gaseous NH2Br; PBE0-D3(BJ); dipole moment 1.76 D; orbital energy of the HOMO -7.35 eV; calculated E_LUMO − E_HOMO 5.93 eV; zero-point vibrational energy (ZPVE) 68.4 kJ mol⁻¹; standard entropy S° at 298 K 252 J/(mol K); ω of the strongest IR band (harmonic) 1020 1/cm
underdense amorphous InGaZnO4 of density 5.53 g/cm³, In atom (bonded to 6 O at 2.08 to 2.60 Å), quenched sample no. 3, free of defects; r²SCAN with semicore states (remark: such values missed their lab check, which had only other elements; a learned potential made the glass); C_Q (e²qQ/h) of ¹¹⁵In 163 MHz
the reaction H2* → 2 H* on Rh(111) precovered with 3.0 CH2CHCH2 per nm², 1.01 nm² cell; harmonic transition-state theory on optB88-vdW//rev-vdW-DF2 (remark: the same calculation in rev-vdW-DF2 missed its lab check on clean surfaces' barriers); log10 of the reverse rate constant in s⁻¹ at 300 °C, per site at unit coverages 7.9; log10(sr) at 300 °C, with sr the reactive sticking coefficient without blocking by the layer -0.2
Me-amd adsorbed on Ru(0001), Me-amd: N,N'-dimethylacetamidinate; rev-vdW-DF2; q_ads (Bader) -0.35 e; work function change upon adsorption at one adsorbate per 1.02 nm² -1.52 eV; highest harmonic wavenumber of the adsorbate 3068 1/cm
gas-phase dissociative ionization e⁻ + TeMeBr → TeBr + CH3⁺ + 2 e⁻; ωB97M-V//ωB97X-D3(BJ) (remark: not checked against measurements); thermochemical reaction threshold ΔE(0 K) 11.91 eV
elementary step SiICH2CHCH2* → CH2CHCH2* + SiI* on Si-terminated PtSi(011) (b < a < c setting); optB88-vdW//rev-vdW-DF2 (remark: not checked against measurements); energy of reaction with all species adsorbed separately 0.29 eV
the reaction Ni(tmeda)* → Ni(CH3N(CH2)CH2CH2N(CH3)CH3)* + H* on Al/Ni-terminated NiAl(110), tmeda: tetramethylethylenediamine; rev-vdW-DF2 (remark: this method missed its lab check; the barrier may be too low, as DFT didn't follow the whole path); forward activation barrier from the adsorbed reactant 0.95 eV
elementary step WO2Cl* + * → WOCl* + O* on W(110); optB88-vdW//rev-vdW-DF2 (remark: the same calculation in rev-vdW-DF2 missed its lab check); forward activation barrier from the adsorbed reactant 0.14 eV